Calculated properties

1. D023 ZrAl$_3$: r2SCAN meta-GGA Bader partial charge averaged over Zr sites 0.83 e, Bader partial charge averaged over Al sites -0.28 e